Calculated properties

* K2Na(IO3)3 (P3c1): r²SCAN maximum electromechanical coupling coefficient k_t² 45.9 %, piezoelectric charge coefficient d33 along the direction of its maximum 64.2 pC/N, e33,max 1.30 C/m2, maximum effective transverse piezoelectric coefficient e31,f 0.57 C/m2, maximum piezoelectric voltage constant g33 434.7 mV m/N, maximum energy harvesting figure of merit e31,f²/ε 2.5 GPa
* Na4Ba3SrH12 (Pm): r²SCAN maximum electromechanical coupling coefficient k_t² 0.6 %, piezoelectric charge coefficient d33 along the direction of its maximum 7.8 pC/N, e33,max 0.18 C/m2, maximum effective transverse piezoelectric coefficient e31,f 0.18 C/m2, maximum piezoelectric voltage constant g33 74.1 mV m/N, maximum energy harvesting figure of merit e31,f²/ε 0.3 GPa
* InPS4 (I-4): r2SCAN+rVV10 maximum electromechanical coupling coefficient k_t² 0.8 %, piezoelectric charge coefficient d33 along the direction of its maximum 5.3 pC/N, e33,max 0.19 C/m2, maximum effective transverse piezoelectric coefficient e31,f 0.35 C/m2, maximum piezoelectric voltage constant g33 67.8 mV m/N, maximum energy harvesting figure of merit e31,f²/ε 1.3 GPa
* BaSnGe3O9 (P-6c2): r²SCAN maximum electromechanical coupling coefficient k_t² 0.0 %, piezoelectric charge coefficient d33 along the direction of its maximum 0.6 pC/N, e33,max 0.05 C/m2, maximum effective transverse piezoelectric coefficient e31,f 0.07 C/m2, maximum piezoelectric voltage constant g33 7.8 mV m/N, maximum energy harvesting figure of merit e31,f²/ε 0.1 GPa